DFT results

r²SCAN+U+rVV10 predicts that (H3O)FeMo2O8·2H2O (space group P1) has a convex hull distance ΔE_hull of 36 meV atom⁻¹ and a density ρ of 3.30 g/cm³.

r²SCAN+U shifted to the HSE06 gap gives Mg1 Nb4 O12 V1 (space group P1) a computed E_onset − Eg of 0.05 eV, a direct absorption onset at α = 10 μm⁻¹ of 1.69 eV, an α at 589 nm (direct transitions only) of 9.8 per μm and a theoretical maximum power conversion efficiency of a 0.5 μm thick solar cell from direct absorption of 31.2 %.

r²SCAN+U predicts that Sr4CoTaO8 (space group Cmmm) has a density-of-states mass of conduction electrons of 2.1 mₑ, an effective density of states in the conduction band at 300 K of 7.5e+19 per cm³, an energy separation to the next conduction band of 0.35 eV, a mh* of 1.9 mₑ, a hole DOS effective mass of 3.2 mₑ and a NV (300 K) of 1.4e+20 per cm³.

DFT-r2SCAN gives the 121Sb Mössbauer parameters of Cu4 Pd1 Sb3 Sr2 (space group P-4m2) a ⟨δ⟩ relative to InSb of 1.52 mm/s.

DFT-r2SCAN gives In1 Ni1 Zn1 Zr1 (space group F-43m) a volume per atom of 16.4 Å³/atom.

DFT-r2SCAN predicts that La3 Pd2 Rh1 (space group Cmmm) has an imaginary part of the interband dielectric function at 3 eV of 10 and an imaginary part of the interband dielectric function at 5 eV of 9.6.

DFT-r2SCAN gives Co1 Pd6 Zn1 (space group P4/mmm) an imaginary part of the interband dielectric function at 3 eV of 11 and an imaginary part of the interband dielectric function at 5 eV of 5.4.

DFT-r2SCAN gives Al1 Ge2 La1 Ti1 (space group I-4m2) an electric field gradient Vzz at Ge of -12.5 ×10²¹ V/m², an asymmetry parameter η of the Ge EFG tensor of 0.31, an unsigned quadrupole coupling constant (QCC) of Ge of 59.4 MHz and a highest ν_NQR(Ge) of 9.82 MHz.

r²SCAN shifted to the HSE06 gap predicts that SrEu2Ti2O7 (space group I4/mmm) has a computed E_onset − Eg of 0.18 eV, a direct absorption onset at α = 10 μm⁻¹ of 0.88 eV, an α at 589 nm (direct transitions only) of 14 per μm and a theoretical maximum power conversion efficiency of a 0.5 μm thick solar cell from direct absorption of 16.6 %.

r²SCAN+rVV10 gives K1 Mo1 Rb1 Se4 (space group P2_1/m) an average net Bader charge per Rb atom of 0.83 e, an average net Bader charge per K atom of 0.82 e, an average net Bader charge per Mo atom of 1.31 e and an average net Bader charge per Se atom of -0.74 e.

DFT-r2SCAN gives C24H42As2Cl2Pd (space group P-1) a r2SCAN band gap without spin-orbit coupling of 2.57 eV.

DFT-r2SCAN predicts that K3 Nb1 O9 P2 (space group P2_1/c) has a hole effective mass along the c axis of 18 mₑ.

DFT-r2SCAN gives Co3 Fe3 Ga2 (space group Pmmm) a ρ × λ (worst axis) of 16.4 ×10⁻¹⁶ Ω m² and a spin polarization of the current of 81 %.

DFT-r2SCAN predicts that Mo1 Sb1 Sn1 (space group Fddd) has a molybdenum 4d density of states at the Fermi energy per eV per molybdenum atom of 1.33, a tin 5s density of states at the Fermi energy per eV per tin atom of 0.059, a tin 5p density of states at the Fermi energy per eV per tin atom of 0.27, an antimony 5s density of states at the Fermi energy per eV per antimony atom of 0.037 and an antimony 5p density of states at the Fermi energy per eV per antimony atom of 0.42.

DFT-r2SCAN gives YBiSn2O7 (space group Imma) a stiffness matrix element C11 of 299 GPa, a stiffness matrix element C12 of 125 GPa, a stiffness matrix element C13 of 118 GPa, a stiffness matrix element C22 of 301 GPa, a stiffness matrix element C23 of 115 GPa and a stiffness matrix element C33 of 310 GPa.

DFT-r2SCAN predicts that Ce2 N1 O1 Se1 (space group P3m1) has an unscreened plasma energy of the conduction electrons of 0.50 eV, a minimum unscreened plasma energy over polarizations of 0.21 eV, a lowest-energy plasmon of 13.13 eV, a solar absorptance of an opaque sample of 73 %, a daylight transmission at 10 nm thickness of 51 % and a width of the hyperbolic region of 0.00 eV.

r²SCAN+rVV10 predicts that Li3Ce3PuSe8 (space group R-3m) has a ΔHf of -1.83 eV/atom.

DFT-r2SCAN gives the 193Ir Mössbauer parameters of Cu1 Ir5 Sc6 (space group Immm) a ⟨δ⟩ relative to Ir metal of 1.42 mm/s.

r²SCAN+rVV10 gives Ba2 Bi4 Sb1 (space group I4/mmm) a lightness (L*) of 86, a redness (a*) of 6, a CIELAB yellow-blue coordinate b* of 9 and a chroma in the CIE L*a*b* colour space of 10.

DFT-r2SCAN gives iridium ditelluride (space group Pa-3) a DOS at EF with SOC of 0.82 per eV per atom.

r²SCAN+U gives Cl1 O3 Pu1 Rb1 (space group P2_1/m) a Js of 0.18 T.

r²SCAN+rVV10 predicts that Cd1 Na1 Sb1 Te3 (space group P2_1/m) has a volume per atom of 32.4 Å³/atom.

r²SCAN+rVV10 predicts that AcBrCl2 (space group Pm) has a convex hull distance ΔE_hull of 2 meV atom⁻¹, an atomisation energy per atom of 4.76 eV/atom, a density ρ of 5.23 g/cm³ and a SOC-corrected formation energy of -2.764 eV/atom.

r²SCAN+rVV10 gives K5AgBr6 (space group C2/m) a hole effective mass along [10−1] of 6.1 mₑ and a hole effective mass along [101] of 14 mₑ.

DFT-r2SCAN gives Ir3 Mg2 Y3 Zn1 (space group Amm2) (remark: metallic, and in good metals electrons carry most of the heat) a K/G of 2.54, a longitudinal sound velocity of 4.26 km s⁻¹, a vt of 2.16 km s⁻¹, a vm of 2.43 km s⁻¹, a ΘD of 267 K and a κph,min of 0.65 W/mK.

DFT-r2SCAN predicts that Hf4 Rh1 Zn3 (space group P4/mmm) has a hafnium 5d density of states at the Fermi energy per eV per hafnium atom of 0.51, a rhodium 4d density of states at the Fermi energy per eV per rhodium atom of 0.46 and a zinc 3d density of states at the Fermi energy per eV per zinc atom of 0.009.

r²SCAN+rVV10 gives Bi1 F8 H2 Na1 (space group P-1) a ΔHf of -2.10 eV/atom.

r²SCAN + SOC predicts that NaY(PO4)F (space group C2/m) has an electronic band gap at the r2SCAN+SOC level of 6.43 eV.

r²SCAN+U gives MnSnRuO6 (space group P42nm) an electron effective mass in the ab plane of 2.9 mₑ and an electron effective mass me* along the c direction of 1.2 mₑ.

DFT-r2SCAN predicts that Na3(HSO4)(SO4) (space group P21/c) has a mean Bader atomic volume of sodium of 8.6 Å³, a mean Bader atomic volume of hydrogen of 1.1 Å³, a mean Bader atomic volume of sulfur of 3.6 Å³ and a mean Bader atomic volume of oxygen of 17.3 Å³.

DFT-r2SCAN predicts that Rh1 S1 Sb1 (space group P2_13) has a 3p orbital population per S atom (occupied states) of 4.5 and a VBM-referenced center of mass of the occupied S 3p partial DOS of -3.85 eV.

DFT-r2SCAN predicts that β-trisilicon tetranitride has a modulus of rigidity of 131 GPa, a Young's modulus of elasticity of 336 GPa, a Poisson ratio of 0.28, a density ρ of 3.20 g/cm³, a B of 255 GPa and an AU of 0.37. As measured, it has a shear modulus of 122 GPa (ceramic, 298 K, hot-pressed with Y2O3 sintering aid), a Young's modulus of 310 GPa (ceramic, hot-pressed, Si3N4 > 95%), a Poisson's ratio of 0.27 (ceramic, 298 K, hot-pressed with Y2O3 sintering aid), a density of 3.21 g/cm³ (ceramic, 298 K, hot-pressed with 1% MgO, buoyancy) and a bulk modulus of 234 GPa (β).